Formula & Symmetry & System & Functional & Remark & Substitution energy [eV] \\
\hline
rhombohedral C3NZr4 & R-3m, rhombohedral & B atom occupying a N lattice site, sublattice concentration 1/4 & GGA-PBEsol & - & 3.01 \\
NbSi3C4 & P3m1 & P substituting for C (site 2 of 4), 1 in 16 & LAK & doubtful: it includes the strain energy of another functional's geometry & 0.95 \\
tetragonal Al2NiPt & I4/mmm, tetragonal & Ga atom occupying a Pt lattice site, sublattice concentration 1/8 & r2SCAN meta-GGA & - & 2.57 \\
hexagonal AlMg6Sn & P-6m2, hexagonal & In atom occupying a Mg lattice site (site 2 of 2), sublattice concentration 1/18 & r2SCAN meta-GGA & - & 0.04 \\
cubic Ni4ZnZr & F-43m, cubic & Nb atom occupying a Zr lattice site, sublattice concentration 1/4 & GGA-PBEsol & - & 1.20 \\
tetragonal Cu2GaInSe4 & I-4, tetragonal & Hg atom occupying a Ga lattice site, sublattice concentration 1/4 & MACE-MPA-0 (machine-learned potential) & - & 1.11 \\
monoclinic Si4TiV & P2_1/m, monoclinic & Cr atom occupying a vanadium lattice site, sublattice concentration 1/4 & PET-OMat-S (machine-learned potential) & - & 0.83 \\
rhombohedral Ge3N8Si3 & R3, rhombohedral & O atom occupying a N lattice site (next to 3 Si), sublattice concentration 1/16 & MACE-MPA-0 (machine-learned potential) & - & -2.02 \\
monoclinic Al8Nb3 & C2/m, monoclinic & Ge atom occupying an Al lattice site (site 2 of 4), sublattice concentration 1/24 & r2SCAN meta-GGA & doubtful: it includes the strain energy of another functional's geometry & 0.28 \\
trigonal ReSiTi & P31m, trigonal & vanadium atom occupying a Re lattice site, sublattice concentration 1/9 & AM05 & doubtful: it includes the strain energy of another functional's geometry & 0.53 \\
trigonal MoNbS2Se2 & P3m1, trigonal & As atom occupying a Se lattice site (next to 3 Mo), sublattice concentration 1/8 & MS2 & doubtful: it includes the strain energy of another functional's geometry & 1.47 \\
trigonal Ge4SiSn & P3m1, trigonal & P atom occupying a Sn lattice site, sublattice concentration 1/4 & GGA-PBE & doubtful: it includes the strain energy of another functional's geometry & 0.21 \\